DFT results

| formula | space group | method | remark | result |
|---|---|---|---|---|
| Dy₂O₃(110) [Ia-3]/SrS(100) [Fm-3m] heterojunction | - | r2SCAN+rVV10 with HSE06 band edges | 4f levels left out | valence band offset of the film with respect to the substrate -1.16 eV; conduction band offset of the film with respect to the substrate 0.918 eV |
| YB₂(10-10) [P6/mmm] covered by In(101) [I4/mmm], fit 4 | - | r2SCAN+rVV10 | - | work of separation (WoS) 2.28 J/m^2; shortest nearest-neighbour distance across the interface 2.34 angstrom; contact potential difference -0.971 eV |
| 1L antimonene on an In(101) electrode | - | r2SCAN+rVV10 with HSE06 band edges | this method failed a lab check: a barrier's change between two contacts, against spectra | n-type Schottky barrier height 0.571 eV; p-type Schottky barrier height 0.898 eV |
| Mn2Fe3Al4 | I4/mmm | r2SCAN | - | shear modulus of elasticity 67 GPa; modulus of elasticity in tension 165 GPa |
| Cu3Au(111) on TeO2(100) (paratellurite structure) | - | r2SCAN+rVV10 | this method failed a lab check: a work of adhesion's change between two substrates | interfacial cleavage energy 0.530 J/m^2; work of adhesion (capped at twice the metal surface energy) 0.535 J/m^2; Young–Dupré contact angle 132 deg |
| Tc-Fe-Al compound TcFeAl | I4mm | r2SCAN | - | ΔHf -0.24 eV/atom |
| P4/nmm BaHI(001) on I-42d CuGaSe2(110) | - | r2SCAN+rVV10 with HSE06 band edges | - | valence band offset of the film with respect to the substrate -0.593 eV; conduction band offset of the film with respect to the substrate 1.54 eV |
| Pnma Ni2Si(001) on P4/nmm SrHBr(001) | - | r2SCAN+rVV10 with HSE06 band edges | this method failed a lab check: a barrier's change between two metals on one substrate | n-type Schottky barrier height 1.84 eV; p-type Schottky barrier height 2.94 eV |